RPBE//rev-vdW-DF2 predicts that Ru–CH3C(CH)C(CH2)CH3 bond cleavage in adsorbed Ru(CH3C(CH)C(CH2)CH3) on Ru(10-11), with both fragments staying adsorbed (remark: this method puts whole depositions too far uphill) has a ΔrE for separately adsorbed species of -0.09 eV.
optB88-vdW//r2SCAN+rVV10 predicts that the reaction [C5H4N]* + Mo(PhEt)2 → [C5H4N]Mo(PhEt)* + PhEt (Mo(PhEt)2 = bis(ethylbenzene)molybdenum) at a full inhibitor layer of pyridine (bound by pyridine → C5H4N* + ½ H2; 4.5 per nm²) on bare (100) face of TiN (1.78 nm² cell) (remark: not checked against measurements; a structure isn't fully relaxed; from a constrained structure, not a true saddle) has a ΔETS (vs. separated reactants) of 5.19 eV.
r2SCAN-D4//ωB97X-D3(BJ) gives the product complex of the gas-phase reaction HfCp2Cl2 + SiH(NH2)3 → HfHCpCl2 + Si(NH2)3(cyclo[CHCHCHCHCH]) (singlet; second reactant: a molecular model of a hydride on nitride; surface modeled: silicon nitride) (remark: not checked against measurements) a 298 K enthalpy referenced to the isolated reactants of 62.6 kJ/mol.
transition-state theory on ωB97M(2)//PBE0-D3(BJ) gives the gas-phase reaction Mo(NEt2)4 → Mo(NHEt)(NEt2)3 + C2H4 (remark: not checked against measurements) a log10[k∞(200 °C)/s⁻¹] of -17.2, a log10[k∞(300 °C)/s⁻¹] of -11.8 and a log10[k∞(400 °C)/s⁻¹] of -7.9.
PBEsol on r2SCAN geometries gives Zn_Si in NiSi (nickel monosilicide) in Pnma (remark: not checked against measurements) a Zn impurity formation energy, referenced to bulk Zn and bulk Si of 0.72 eV.
r2SCAN-D4//ωB97X-D3(BJ) gives the gas-phase oxidative addition Ru(C2H5)Cp(CO) + CH3OH → RuH(C2H5)(CH3O)Cp(CO) (remark: the same calculation in ωB97M-V missed its lab check on activation energies) a ΔH‡(298 K) relative to separated reactants on the singlet surface of 59.3 kJ/mol.
DFT (LDA) gives wurtzite Al0.67Sc0.33N with Ca on 8.33% of the cation sites and O on 8.33% of the anion sites (stress-free, one quasi-random Al28Sc16Ca4N44O4 cell, single domain) (remark: not checked against measurements) a stiffness matrix element C11 of 268 GPa, a stiffness matrix element C12 of 153 GPa, a stiffness matrix element C13 of 136 GPa, a stiffness matrix element C33 of 179 GPa and a stiffness matrix element C44 of 90 GPa.
B3LYP-D4/C-PCM with no outer waters predicts that [Co(OH)(H2O)5]+ in water (octahedral, quartet) has a Co–O(hydroxo) bond length of 1.942 Å, a shortest Co–OH2 bond length of 2.152 Å and a max. cobalt–water bond length r(Co–Ow) of 2.199 Å.
PW6B95-D3(BJ)//ωB97X-D3(BJ) predicts that the gas-phase silylation Ir(C2H4)2Cp + SiH4 → Ir(C2H4)2(SiH3) + CpH (remark: not checked against measurements) has a H(TS) − ΣH(isolated starting reactants) at 298 K for step 1 of 2 on the singlet path of 100.2 kJ/mol.
r2SCAN+rVV10 gives the reaction O-H* + Mo(NtBu)2(NMe2)2 → O-Mo(NtBu)(NHtBu)(NMe2)2* (Mo(NtBu)2(NMe2)2 = bis(tert-butylimido)bis(dimethylamido)molybdenum) on Cu2O(100) with 5.6 bridging OH per nm² (a model of copper's native oxide) (1.43 nm² cell) (remark: not checked against measurements) a reaction energy from the separated reactants to the adsorbed products of -1.68 eV.
r2SCAN+rVV10 predicts that anatase TiO2 ((001) film at -3% biaxial strain, space group I41/amd) (remark: not checked against measurements) has a fraction of O character at the top of the valence band of 0.98 and a proportion of the conduction band edge derived from titanium states of 0.98.
r2SCAN on r2SCAN+rVV10 geometries predicts that a surface Cu atom (bonded to 9 Cu, and to Cl and Mo of the adsorbate; 0.1 Å above the adsorbate-free surface's top heavy atom; one of 2 alike) beside intact adsorbed MoCl5 on clean Cu(111) (coverage 1.14 per nm²) has an initial-state Bader charge of Cu (no core hole) of 0.11 e.
DFT-r2SCAN predicts that the stacking fault on (1 1 0) with displacement vector 1/4[1 -1 1] in C11b WSi2 (remark: not checked against measurements) has a stacking fault energy of 0.521 J/m².
HSE06 on r2SCAN+rVV10 geometries gives monoclinic (P21/c) Hf0.5Zr0.5O2 with La on 12.5% of the cation sites and compensating vacancies on 3.12% of the O sites (clamped to the polar phase's (001) plane at 0% biaxial strain, in its own lowest orientation, one quasi-random Hf14Zr14La4O62 cell) (remark: not checked against measurements) a calculated band-gap energy (counting any defect levels) of 5.18 eV.
HSE06 on r2SCAN+rVV10 geometries gives the polar o-phase of HfO2 (Pca2₁) (clamped to the polar phase's (011) plane at 0% biaxial strain, in its own lowest orientation) (remark: not checked against measurements) a HOMO energy relative to the polar Pca2_1 film, anion-aligned of 0.00 eV and a lowest unoccupied level relative to that of the polar Pca21 film, aligned at the anions of 0.00 eV.
transition-state theory with Eckart tunneling on ωB97M-V//ωB97X-D3(BJ) predicts that the gas-phase reaction WF6 + Si(OH)(NH2)3 → W(OSi(NH2)3)F5 + HF (second reactant: a molecular model of a silanol on nitride; surface modeled: silicon nitride) (remark: not checked against measurements) has a high-pressure-limit log₁₀(reaction efficiency per collision) at 100 °C of -11.7, a high-pressure-limit log₁₀(reaction efficiency per collision) at 200 °C of -10.5, a high-pressure-limit log₁₀(reaction efficiency per collision) at 300 °C of -9.7 and a high-pressure-limit log₁₀(reaction efficiency per collision) at 400 °C of -9.1.